Computed values

Within LAK on r2SCAN geometries, an O atom (of a hydroxyl; neighbours Ga at 1.90 Å (which has 4 O), Zn at 2.11 Å (5 O), Zn at 2.14 Å (5 O); H at 1.000 Å; 1.0 Å from the defect) at interstitial H (charge +1; as a hydroxyl; nearest metals Ga at 2.3 Å, Zn at 2.4 Å, Ga at 2.5 Å, Ga at 2.5 Å and Zn at 2.6 Å) in amorphous oxide of Ga and Zn in the atomic ratio 2:1 (remark: such values missed their lab check; a learned potential made the glass; the sign means little, as η is near 1) is found to have a quadrupole coupling C_Q of ¹⁷O of 4.57 MHz and a field-gradient asymmetry η of 0.97.
Within DFT (r2SCAN), an O atom (bonded to 3 In; 3.40 Å from the defect) at an O vacancy (charge 0; the missing O was bonded to 4 In; nearest metals In at 1.7 Å, In at 2.0 Å, In at 2.5 Å, In at 2.9 Å and Zn at 3.7 Å) in amorphous mixed oxide of indium, gallium and zinc in the atomic proportions 10:1:1 (remark: such values missed their lab check; a learned potential made the glass) is found to have a quadrupole coupling C_Q of ¹⁷O of 4.03 MHz and a field-gradient asymmetry η of 0.10.
Within DFT (r2SCAN), an O atom (bonded to 1 Ga and 2 Zn; to 1 Ga and 3 Zn without the defect; 2.85 Å from the defect) at interstitial H (charge -1; as H on metal; nearest metals Zn at 1.7 Å, Zn at 1.8 Å, Zn at 2.3 Å, Zn at 2.4 Å and Zn at 2.7 Å) in amorphous Ga-Zn oxide (Ga:Zn = 1:1) (remark: such values missed their lab check; a learned potential made the glass; usually not the lowest form at this charge; includes a lasting rearrangement of the glass) is found to have a quadrupole coupling C_Q of ¹⁷O of -3.58 MHz and a field-gradient asymmetry η of 0.77.
Within HSE06 on r2SCAN geometries, an O atom (bonded to 3 In and 1 Ga; 3.80 Å from the defect) at interstitial H (charge +1; as a hydroxyl; nearest metals In at 2.7 Å, Zn at 2.7 Å, Zn at 2.8 Å, In at 2.8 Å and In at 2.9 Å) in amorphous mixed oxide of indium, gallium and zinc in the atomic proportions 4:1:1 (remark: such values missed their lab check; a learned potential made the glass) is found to have a quadrupole coupling C_Q of ¹⁷O of -3.03 MHz.
An O atom (bonded to 4 Zn; to 5 Zn without the defect; 2.85 Å from the defect) at an O vacancy with one H 2.6 Å away (charge -1; as H on metal; the missing O was bonded to 1 Ga and 2 Zn; the metals nearest to the vacant site are Zn at 1.4 Å, Zn at 1.5 Å, Zn at 1.8 Å, Ga at 2.5 Å and Zn at 2.9 Å) in amorphous oxide of Ga and Zn in the atomic ratio 1:5 was studied in HSE06 on r2SCAN geometries (remark: such values missed their lab check; a learned potential made the glass; it may ionize in a larger cell; metals trap two of the electrons, and in HSE06 such forms are almost never as stable as charge +1; the sign means little, as η is near 1), where its quadrupole coupling C_Q of ¹⁷O equals 2.28 MHz.
An O atom (bonded to 2 In and 1 Ga; 3.48 Å from the defect) at an O vacancy (charge 0; the missing O was bonded to 2 Ga and 1 Zn; nearest metals Ga at 1.5 Å, Ga at 1.6 Å, Zn at 2.2 Å, Zn at 3.6 Å and Zn at 3.6 Å) in amorphous mixed oxide of indium, gallium and zinc in the atomic proportions 1:4:1 was studied in LAK on r2SCAN geometries (remark: such values missed their lab check; a learned potential made the glass), where its quadrupole coupling C_Q of ¹⁷O equals 5.00 MHz.
Within LAK on r2SCAN geometries, an O atom (bonded to 1 In, 1 Ga and 2 Zn; 3.18 Å from the defect) at interstitial H (charge -1; as H on metal; nearest metals Zn at 1.7 Å, Zn at 1.8 Å, In at 3.0 Å, Ga at 3.0 Å and In at 3.2 Å) in amorphous mixed oxide of indium, gallium and zinc in the atomic proportions 2:1:2 (remark: such values missed their lab check; a learned potential made the glass; usually not the lowest form at this charge) is found to have a quadrupole coupling C_Q of ¹⁷O of 2.74 MHz.
An O atom (bonded to 3 Ga; 2.66 Å from the defect) at an O vacancy (charge 0; the missing O was bonded to 1 In, 1 Ga and 1 Zn; nearest metals Ga at 1.6 Å, Zn at 1.8 Å, In at 2.5 Å, Zn at 3.2 Å and Ga at 3.3 Å) in amorphous mixed oxide of indium, gallium and zinc in the atomic proportions 1:2:1 was studied in LAK on r2SCAN geometries (remark: such values missed their lab check; a learned potential made the glass), where its quadrupole coupling C_Q of ¹⁷O equals 4.67 MHz.
Within HSE06 on r2SCAN geometries, an O atom (bonded to 1 In and 3 Zn; 3.21 Å from the defect) at interstitial H (charge -1; as a hydroxyl; nearest metals Zn at 2.7 Å, In at 2.7 Å, Zn at 2.8 Å, Zn at 3.1 Å and Zn at 3.1 Å) in amorphous In-Zn oxide (In:Zn = 1:2) (remark: such values missed their lab check; a learned potential made the glass; it may ionize in a larger cell; metals trap two of the electrons, and in HSE06 such forms are almost never as stable as charge +1; includes a lasting rearrangement of the glass) is found to have a quadrupole coupling C_Q of ¹⁷O of -1.65 MHz.
Within DFT (r2SCAN), an O atom (bonded to 4 In; to 3 In without the defect; 2.37 Å from the defect) at interstitial H (charge -1; as H on metal; nearest metals In at 1.9 Å, In at 1.9 Å, In at 2.3 Å, In at 3.0 Å and Zn at 3.6 Å) in amorphous oxide of In and Zn in the atomic ratio 5:1 (remark: such values missed their lab check; a learned potential made the glass; usually not the lowest form at this charge) is found to have a quadrupole coupling C_Q of ¹⁷O of -1.77 MHz and a field-gradient asymmetry η of 0.41.
Within HSE06 on r2SCAN geometries, an O atom (bonded to 1 In, 1 Ga and 1 Zn; 3.23 Å from the defect) at two interstitial H from a split H2 (charge 0; as one H on metal and a hydroxyl; the metals nearest to either H are Zn at 1.6 Å, Ga at 2.4 Å, Zn at 2.5 Å, Ga at 2.6 Å and Zn at 2.7 Å) in amorphous InGaZnO4 of low density (5.53 g/cm³) (remark: such values missed their lab check; a learned potential made the glass) is found to have a quadrupole coupling C_Q of ¹⁷O of 6.11 MHz.
Within HSE06 on r2SCAN geometries, an O atom (bonded to 3 In and 1 Ga; 2.31 Å from the defect) at interstitial H (charge +1; as a hydroxyl; nearest metals Ga at 2.4 Å, In at 2.5 Å, In at 2.8 Å, In at 2.9 Å and In at 3.0 Å) in amorphous mixed oxide of indium, gallium and zinc in the atomic proportions 3:2:1 (remark: such values missed their lab check; a learned potential made the glass) is found to have a quadrupole coupling C_Q of ¹⁷O of 4.25 MHz.
Within HSE06 on r2SCAN geometries, an O atom (bonded to 2 In and 1 Ga; 2.47 Å from the defect) at an O vacancy (charge +2; the missing O was bonded to 2 In and 1 Ga; nearest metals In at 2.2 Å, In at 2.3 Å, Ga at 2.8 Å, Ga at 3.3 Å and Ga at 3.5 Å) in amorphous In-Ga oxide (In:Ga = 1:2) (remark: such values missed their lab check; a learned potential made the glass; includes a lasting rearrangement of the glass) is found to have a quadrupole coupling C_Q of ¹⁷O of 6.78 MHz.
An O atom (bonded to 3 In and 1 Ga at 1.90 to 2.34 Å) in amorphous oxide of In and Ga in the atomic ratio 3:1 (defect-free, quenched sample 8) was studied in HSE06 on r2SCAN geometries (remark: such values missed their lab check; a learned potential made the glass), where its quadrupole coupling C_Q of ¹⁷O equals -2.78 MHz.
An O atom (bonded to 2 In and 1 Ga; 3.45 Å from the defect) at two interstitial H from a split H2 (charge 0; as one H on metal and a hydroxyl; the metals nearest to either H are In at 1.7 Å, Ga at 2.5 Å, In at 2.7 Å, In at 2.8 Å and In at 3.0 Å) in amorphous oxide of In and Ga in the atomic ratio 2:1 was studied in DFT (r2SCAN) (remark: such values missed their lab check; a learned potential made the glass), where its quadrupole coupling C_Q of ¹⁷O equals 4.89 MHz and its field-gradient asymmetry η equals 0.65.
An O atom (bonded to 3 In; 2.74 Å from the defect) at interstitial H (charge +1; as a hydroxyl; nearest metals In at 2.6 Å, In at 2.6 Å, In at 2.6 Å, In at 2.7 Å and Zn at 2.8 Å) in amorphous oxide of In and Zn in the atomic ratio 2:1 was studied in LAK on r2SCAN geometries (remark: such values missed their lab check; a learned potential made the glass; includes a lasting rearrangement of the glass), where its quadrupole coupling C_Q of ¹⁷O equals 4.57 MHz.